r2SCAN gives ZrRhCu (space group Cmcm) a L* of 78, an a* (CIELAB colour) of 1, a b* value of 1 and a colour coordinate C* (CIELAB) of 2.